Calculated properties

Q: What does PBE0-D3(BJ)//ωB97X-D3(BJ) give for the gas-phase dissociative ionization e⁻ + La(SiMe3)Cl2 → La(SiMe3)Cl⁺ (rearranged) + Cl + 2 e⁻ (remark: not checked against measurements)?
A: The thermodynamic threshold energy at 0 K is 10.53 eV.

Q: What does LAK on r²SCAN geometries give for an O atom (bonded to 2 Ga and 1 Zn; 2.96 Å from the defect) at an O vacancy with one H 2.2 Å away (charge -1; as H on metal; the missing O was bonded to 1 Ga and 3 Zn; the metals nearest to the vacant site are Ga at 1.5 Å, Zn at 1.7 Å, Zn at 1.8 Å, Zn at 2.0 Å and Ga at 3.3 Å) in amorphous gallium-zinc oxide (1:1 Ga:Zn) (remark: such values missed their lab check; a learned potential made the glass; metals trap two of the electrons; the sign means little, as η is near 1)?
A: The ¹⁷O quadrupolar coupling constant C_Q is 4.57 MHz.

Q: What does optB88-vdW//rev-vdW-DF2 give for the reaction ScI3(g) + 5/6 Si3H8(g) → ScSi(s) + 3/2 SiI2(g) + 10/3 H2(g), per ScI3 consumed (remark: this method missed its lab check, putting depositions too far uphill)?
A: The electronic contribution to the reaction energy is 2.03 eV, the Δ_rG at 200 °C, p_i = 1 bar for every gas is 0.37 eV, the Δ_rG at 300 °C, p_i = 1 bar for every gas is 0.06 eV and the Δ_rG at 400 °C, p_i = 1 bar for every gas is -0.25 eV.

Q: What does transition-state theory with Eckart tunneling on PBE0-D3(BJ)//ωB97X-D3(BJ) give for the gas-phase abstraction Al(CH3CH(CH3)O)(CH3)2 + NH2 → Al(CH3CH(CH3)O)(CH2)(CH3) + NH3 (remark: overstated, as the saddle lies below the reactants)?
A: The log10 of the high-pressure-limit rate constant (cm³ molecule⁻¹ s⁻¹) at 100 °C is -9.8, the log10 of the high-pressure-limit rate constant (cm³ molecule⁻¹ s⁻¹) at 200 °C is -10.6, the log10 of the high-pressure-limit rate constant (cm³ molecule⁻¹ s⁻¹) at 300 °C is -11.1 and the log10 of the high-pressure-limit rate constant (cm³ molecule⁻¹ s⁻¹) at 400 °C is -11.5.

Q: What does HSE06 on r²SCAN geometries give for a Ga atom (bonded to 4 O at 1.82 to 1.95 Å) in amorphous gallium-zinc oxide (1:5 Ga:Zn) (defect-free, quenched sample 3) (remark: such values missed their lab check; a learned potential made the glass)?
A: The C_Q(⁷¹Ga) is 23.2 MHz.

Task: estimate the HSE06 on r²SCAN+rVV10 geometries result for wurtzite Al0.75Sc0.25N with Ca on 8.33% of the cation sites and Zr on 8.33% of the cation sites (stress-free, one quasi-random Al28Sc12Zr4Ca4N48 cell, lowest unconstrained path found for polarization reversal in 48 formula units) (remark: not checked against measurements).
Answer: transition-state energy for polarization switching, relative to the initial polar state 47.4 meV per formula unit

Q: What does DD-PBE0 on HSE06 geometries give for beryllium incorporated on the gallium sublattice next to hafnium incorporated on the gallium sublattice in monoclinic Ga2O3 (charge +1, spin 1/2, on the Ga site with 4 O at a mean 1.84 Å and the Ga site with 6 O at a mean 2.00 Å, about C1 symmetry, nucleus: Ga with 6 O at 1.91 to 2.11 Å, 2.11 Å from the atom with the most spin)?
A: The ⁶⁹Ga quadrupolar coupling constant C_Q is 23.3 MHz and the spin-up minus spin-down electron count in the atom's Voronoi cell is -0.006 electrons.

Task: estimate the r²SCAN on r²SCAN+rVV10 geometries result for a C atom (bonded to 3 H and S) of intact adsorbed MeSH on TiO2(001) (anatase, hydroxylated, terminal OH at 4.7 nm⁻²) (coverage 0.78 per nm²) (remark: the real surface's full reconstruction is left out).
Answer: C Bader charge (ground state) -0.08 e, final-state partial charge on C from Bader analysis, including the charge of the core hole -1.13 e and extra electrons in the adsorbate's Bader volumes with the core hole relative to the ground state (overestimate of charge transfer) 0.16

Q: What does RPBE//rev-vdW-DF2 give for the reaction Ni(iPr-dad)2* → Ni(iPr-dad)* + iPr-dad* on Al/Ni-terminated NiAl(110) precovered with 12.2 Al per nm² (1.64 nm² cell, iPr-dad: 1,4-diisopropyl-1,4-diazabutadiene) (remark: the barrier may be too high, as the path starts above the reactants' lowest state; no saddle was found on the path; it binds differently on the clean surface; the clean surface's value is doubtful)?
A: The change in peak energy of the proposed reaction pathway from the clean surface, both referenced to the gas phase is 0.59 eV.

Q: What does RPBE on r²SCAN geometries give for Pt on W's site in amorphous WSi2 (mean over sites) (remark: not checked against measurements; a learned potential made the glass; sites were chosen for an easy hop of the host's atom)?
A: The vacancy binding energy, E_b, with a neighbouring W vacancy (positive if attractive) is 0.42 eV, the migration energy for exchange with a neighbouring W vacancy is 1.30 eV and the vacancy-assisted diffusion activation energy measured from the W self-diffusion value (difference of migration barriers, less the binding to the vacancy) is -1.36 eV.

Q: What does r2SCAN give for interstitial H in amorphous Sn-Zn oxide (Sn:Zn = 1:2) (154-atom sample no. 1) (remark: a learned potential made the glass; not checked against measurements)?
A: The mean energy over all O sites relative to the most stable form found, charge +1 is 0.99 eV and the std. dev. of E over all O sites, charge state +1 is 0.39 eV.

Task: estimate the HSE06 on r²SCAN+rVV10 geometries result for the polar Pca2₁ phase of HfO2 with 6.25 cat.% La and 6.25 cat.% Ta ((001) film at -2% biaxial strain, one quasi-random Hf28La2Ta2O64 cell, uniform polarization reversal through the tetragonal structure).
Answer: computed band-gap energy (at the transition state) 5.44 eV

Task: estimate the r²SCAN+rVV10 result for the band of the Mo-Cl stretch of Cl bonded to Mo (one mode per cell) at the reacting site after the step O-MoCl3(OH)* + H2O → O-MoCl2(OH)2* + HCl (earlier: MoCl5 binds at O-H and loses Cl as HCl, then H2O replaces the grafted group's Cl with OH, releasing HCl) on alpha-cristobalite SiO2 (101) surface carrying 4.9 × 10¹⁴ single silanols/cm² (1.6 nm² cell) (remark: not checked against measurements; the product may have lower forms).
Answer: IR band intensity per simulation cell (electric field along the surface normal) 26 km/mol

Q: What does RPBE//rev-vdW-DF2 give for O2 adsorbate on Al/Cu-terminated θ-phase CuAl2(101) (remark: the same calculation in rev-vdW-DF2 missed its lab check on binding energies; some starts fell apart, so it may be short-lived)?
A: The adsorption Gibbs free energy ΔG_ads(T, p) at T = 200 °C and p = 10 Pa, harmonic approximation is -1.12 eV, the adsorption Gibbs free energy ΔG_ads(T, p) at T = 300 °C and p = 10 Pa, harmonic approximation is -0.87 eV and the adsorption Gibbs free energy ΔG_ads(T, p) at T = 400 °C and p = 10 Pa, harmonic approximation is -0.63 eV.

Task: estimate the RPBE on rescaled r²SCAN geometries result for B trapped at a vacancy of Mo in MoN (space group Pnma) (B next to 3 N, including the vacancy's formation, B taken from B2H6 with release of H2, removed Mo referred to the pure element) (remark: not checked against measurements; the defect's cell may have distorted, which slightly raises its energy).
Answer: solution energy without ZPE correction 1.62 eV and impurity solution energy after r2SCAN zero-point correction 1.34 eV

Task: estimate the r²SCAN+rVV10//rev-vdW-DF2 result for Ru(cyclo[CH2CHCHCHCHCH])(PhEt) adsorbed on Ru(10-11) (PhEt: ethylbenzene) (remark: the same calculation in rev-vdW-DF2 missed its lab check; an adsorbate's ring lies on the surface, and has nearly left its metal).
Answer: formation energy (reference species: Ru(s), CH4(g), H2(g)) 11.09 eV

Task: estimate the PBEsol on rescaled r²SCAN geometries result for the B–vacancy complex in cubic W (space group No. 223) (the lowest of the inequivalent W sites, B next to 8 W) (remark: not checked against measurements).
Answer: binding energy of interstitial boron to the vacancy excluding ZPE (positive for attraction) 3.30 eV and energy released when the vacancy captures an interstitial B atom (positive if exothermic, with r²SCAN zero-point correction) 3.36 eV

Task: estimate the harmonic transition-state theory on r²SCAN+rVV10//rev-vdW-DF2 result for the surface reaction Ti(CH3)Cl3(ad) → Ti(CH2)Cl3(ad) + H(ad) on the Si termination of C54-TiSi2(111) in the presence of 17.6 preadsorbed Ti atoms per nm² (1.36 nm² cell) (remark: the same calculation in rev-vdW-DF2 missed its lab check on clean surfaces' barriers; the program warned about an electronic state; may be too fast, as any rise to the separated fragments isn't counted).
Answer: log10 γ at 300 °C, γ = reaction probability per gas-surface collision 0.0

Q: What does PBEsol + Landauer transport give for O solute at the fcc Al Σ3 (112)[1-10] STGB (interstitial, 2.56 solute atoms per nm²) (remark: the same calculation in r2SCAN missed its lab check on pure metals' clean boundaries; may not be converged)?
A: The Δγ_GB (specific resistance change from the clean GB) is 0.135 fΩ m², the RA is 0.431 fΩ m², the average electron reflection coefficient is 39.2 % and the Landauer G/A is 0.9095 ×10¹⁵ S/m².

Q: What does r²SCAN ΔSCF on HSE06 geometries give for an N atom (bonded to 1 H at 1.01 Å, 1 Al at 1.90 Å and 2 Ga at 1.95 Å; bonded to the added H; 1.5 Å into the Al0.25Ga0.75N from the interface at the metal face (0001) of Al0.25Ga0.75N) at interstitial H (charge +1; 1.4 Å into the Al0.25Ga0.75N from the interface at the metal face (0001) of Al0.25Ga0.75N) in a stack of polar-oriented Al0.25Ga0.75N with Si3N4 overlayers (remark: atoms' shifts narrowly missed their lab check; one small model of the interface)?
A: The N 1s XPS peak shift towards higher binding energy from the mean peak position inside defect-free Al0.25Ga0.75N is 1.21 eV.

Q: What does HSE06 at r²SCAN's lattice give for S on C's site next to S on C's site in C (space group Fd-3m) (charge 0, C2h but nearly D3d symmetry)?
A: The S–S bond length at the defect is 1.625 Å.

Task: estimate the LDA result for B1-phase AlN with Be occupying 8.33% and Sn occupying 8.33% of cation sites (stress-free, one quasi-random Al40Be4Sn4N48 cell) (remark: not checked against measurements).
Answer: unit-cell edge length a 4.061 Å

Q: What does rev-vdW-DF2 with HSE06 band edges give for a boron interstitial in tetragonal ordered Ga0.5Al0.5Sb (space group No. 115) (an ordered alloy, with the pure elements as reservoirs) (remark: a lower state may be missing; the guest may have taken a host atom's site; not checked against measurements)?
A: The defect formation energy E^f for a mid-gap Fermi level is 3.07 eV and the most stable charge state with the Fermi level at midgap is 1 e.

Task: estimate the r²SCAN+rVV10 result for the reaction Si-O + NH3 → Si-NH2 + H-O of one molecule with one Si-O bond in La2Si2O7 with an amorphous structure (at one 1.71 Å bond picked as typical, with the attacked Si bonded to 4 O, and the leaving O to 2 Si and 1 La at angles of 88° and 127° to the bond) (remark: not checked against measurements; a learned potential made the glass; other bonds change too; the search is unsure in glasses with a metal; includes a lasting rearrangement of the glass).
Answer: energy of the pre-reaction complex relative to the gas-phase molecule and the bare glass 0.46 eV

Task: estimate the TASK result for Ga on As's site near the interface of HfO2 on GaAs(110) (7.3 Å into the GaAs from interface 1, the upper (110) face of GaAs against HfO2, at a site bonded to 4 Ga) (remark: one site in one model; the same calculation in HSE06 missed its lab check).
Answer: (0/-1) charge transition level above the VBM of GaAs 0.25 eV and (-1/-2) charge transition level above the VBM of GaAs 0.64 eV

Q: What does RPBE//rev-vdW-DF2 give for the reaction Co(tmeda)(C2H4)* → Co(tmeda)* + C2H4* on Co(0001) (tmeda: tetramethylethylenediamine)?
A: The activation barrier relative to the adsorbed reactant is 0.05 eV.

Q: What does ωB97M-V/SMD//B3LYP-D4 give for the intermediate in the aqueous oxidation of the Ge-Si bond of GeH2F-SiH3 (a cluster model of SiGe) by H2O2 (3 further explicit waters, etchant at 1 mol/L, multistep oxidation; at this point: with the bond whole)?
A: The Wiberg bond index of the Ge–Si bond to the leaving group is 0.64, the charge of the central Ge in Knizia's intrinsic atomic orbital scheme is 0.45 e and the IAO atomic charge on the departing Si atom is 0.73 e.

Q: What does LAK with a full core hole on r²SCAN geometries give for an O atom (neighbours Zn at 1.91 Å (which has 4 O), Zn at 1.91 Å (4 O), In at 2.05 Å (6 O)) in amorphous indium-zinc oxide (1:3 In:Zn) (defect-free, quenched sample 6, 1 eV broadening, energy scale calibrated to ZnO's measured peak) (remark: such values missed their lab check; a learned potential made the glass)?
A: The oxygen K-edge photoabsorption onset (defined by σ reaching 0.25 Mb) is 531.33 eV, the E_centroid (O K-edge XAS, 528–548 eV) is 538.42 eV, the 1st peak energy in O K-XANES (of 2 peaks) is 532.9 eV and the O K-edge absorption peak energy (2nd of 2 peaks) is 536.6 eV.

Q: What does LAK on r²SCAN geometries give for B-substituted ZnO (P63mc, Zn-site dopant fraction 1.39%, dopant density 5.9×10²⁰ cm⁻³) (periodic array of neutral dopants, at the undoped r2SCAN lattice, no spin-orbit coupling) (remark: not checked against measurements)?
A: The free electrons per dopant is 1.

Task: estimate the PBEsol on rescaled r²SCAN geometries result for a freestanding 0.76 nm thick membrane with (111) surface orientation, made of cubic CoSi (space group No. 198) (12 atomic layers, unlike faces with the top one Co-terminated and cut 0.71 Å above the next Si layer, with 3 Cl atoms/nm² adsorbed in an ordered layer on the top face, 300 K, current along [10-1]) (remark: not checked against measurements; functionals differ widely on its moments).
Answer: ballistic electrical conductance per unit transverse length 2.81 G₀/nm, ballistic conductance per unit cross-sectional area 0.286 ×10¹⁵ S/m², ballistic conductance per unit area relative to bulk 3.76, conductivity relative to bulk at the same constant relaxation time 2.48, majority-spin ballistic conductance fraction G_maj/(G_maj + G_min) 38 % and ballistic conductance normalised by that of the bare film for the same transport direction 1.02

Task: estimate the r²SCAN+rVV10//rev-vdW-DF2 result for ScI3(ads) on (Al,Sc)-terminated Al3Sc(111) with CH3CH(CH2)CH3(ads) already present at 3.4 nm⁻² (1.16 nm² cell) (remark: the same calculation in rev-vdW-DF2 missed its lab check on clean surfaces; the layer rearranges into a higher form than its reference, and a lower one may exist).
Answer: adsorption energy E_ads (negative = bound) -1.35 eV and ΔE_ads relative to the clean surface (positive = weaker adsorption) 2.37 eV

Task: estimate the RPBE on rescaled r²SCAN geometries result for an isolated [0001] nanowire with a diameter of 1.09 nm, made of trigonal Cu2Al3 (space group No. 164) (32 atoms per repeat, as Al19Cu13, 300 K, current along the wire) (remark: not checked against measurements).
Answer: ballistic conductance 7.34 G₀, ballistic conductance per unit cross-sectional area 0.588 ×10¹⁵ S/m², ballistic conductance per unit area relative to bulk 0.958 and conductivity relative to bulk at the same constant relaxation time 0.598